DFT results

## hexagonal GeO2, (F_O + Hf_Ge) complex, charge 0, spin 1/2, about C1 symmetry, nucleus: Ge with 3 O at 1.75 to 1.77 Å, with the most spin
DD-PBE0 on HSE06 geometries results
remark: this charge is never the stable one
atomic spin population (Voronoi partitioning): 0.479 electrons

## Si, (B_Si + Ni_i) complex, charge 0, spin 1/2, about Cs symmetry, nucleus: Si with 1 B at 2.17 Å, 3 Si at 2.38 to 2.42 Å and 1 Ni at 2.54 Å, 2.54 Å from the atom with the most spin
HSE06 hybrid DFT results
atomic spin population (Voronoi partitioning): 0.007 electrons
s-projected spin magnetization within the atom's PAW sphere: 0.002 electrons
p contribution to the site's PAW-sphere spin magnetisation: 0.001 electrons
d-orbital spin population in the atom's PAW sphere: 0.002 electrons

## HfZrO4 (hafnium zirconium oxide) in Pc, (Ga_Hf + Sc_Hf) complex, polar orthorhombic phase, Hf and Zr in alternate (001) planes, charge -1, spin 1/2, about C1 symmetry, nucleus: Hf with 7 O at 2.03 to 2.26 Å, 3.75 Å from the atom with the most spin
PBEsol on HSE06 geometries results
remark: this charge is never the stable one
atomic spin population (Voronoi partitioning): -0.001 electrons

## GaN (gallium nitride), Ag_Ga, charge 0, spin 1, about Cs symmetry, nucleus: Ag with 4 N at 2.13 to 2.18 Å, part of the defect, 2.18 Å from the atom with the most spin
HSE06 hybrid DFT results
atomic spin population (Voronoi partitioning): 0.456 electrons
s-projected spin magnetization within the atom's PAW sphere: -0.013 electrons
p contribution to the site's PAW-sphere spin magnetisation: 0.024 electrons
d-orbital spin population in the atom's PAW sphere: 0.408 electrons
f component of the site's PAW-sphere spin magnetisation: 0.001 electrons

## monoclinic HfO2, (La_Hf + W_Hf) complex, charge -2, spin 3/2, about C1 symmetry, nucleus: Hf with 7 O at 2.06 to 2.19 Å, 3.2 Å from the atom with the most spin
PBEsol on HSE06 geometries results
atomic spin population (Voronoi partitioning): 0.015 electrons

## zinc-blende SiGe, Cd_Si, an ordered alloy, charge 0, spin 1, about C3v symmetry, nucleus: Si with 4 Ge at 2.38 to 2.41 Å, 2.38 Å from the atom with the most spin, mean of 6 alike
r²SCAN on HSE06 geometries results
remark: the ground state is unsure; probably depends on the cell's size
atomic spin population (Voronoi partitioning): 0.031 electrons

## Ge, Fe_Ge, at the measured lattice, charge -2, spin 2, about D2d symmetry, nucleus: Ge with 4 Ge at 2.43 to 2.46 Å, 4.01 Å from the atom with the most spin, mean of 4 alike
r²SCAN on HSE06 geometries results
atomic spin population (Voronoi partitioning): 0.009 electrons

## h-BN, (Al_B + Si_B) complex, at the measured lattice, charge 0, spin 1/2, about C1 symmetry, nucleus: Si with 3 N at 1.68 to 1.71 Å, part of the defect and with the most spin
r²SCAN on HSE06 geometries results
atomic spin population (Voronoi partitioning): 0.584 electrons

## cubic Y2O3 in Ia-3, Ge on Y's site next to Si on Y's site, charge +1, spin 1/2, on the Y site with 6 O at a mean 2.28 Å and the Y site with 6 O at a mean 2.28 Å, about C1 symmetry, nucleus: Y with 6 O at 2.25 to 2.37 Å, 3.79 Å from the atom with the most spin
DD-PBE0 on HSE06 geometries results
remark: this charge is never the stable one
atomic spin population (Voronoi partitioning): 0.006 electrons

## alpha-quartz SiO2 in P3_221, (P_Si + S_O) complex, charge 0, spin 1/2, about C1 symmetry, nucleus: Si with 3 O at 1.61 to 1.62 Å and 1 S at 2.06 Å, 3.32 Å from the atom with the most spin
r²SCAN on HSE06 geometries results
remark: this charge is never the stable one
atomic spin population (Voronoi partitioning): 0.007 electrons

## hexagonal La2O3 in P-3m1, Fe_La, charge +2, spin 7/2, about Cs symmetry, nucleus: La with 8 O at 2.35 to 2.85 Å, 4.2 Å from the atom with the most spin
PBEsol on HSE06 geometries results
remark: not a gapped ground state in this method
atomic spin population (Voronoi partitioning): -0.007 electrons

## β-Si3N4, (Hf_Si + P_Si) complex, charge 0, spin 1/2, about C1 symmetry, nucleus: Si with 4 N at 1.68 to 1.76 Å, 2.93 Å from the atom with the most spin
HSE06 hybrid DFT results
remark: this charge is never the stable one
atomic spin population (Voronoi partitioning): 0.071 electrons
p contribution to the site's PAW-sphere spin magnetisation: 0.007 electrons
d-orbital spin population in the atom's PAW sphere: 0.013 electrons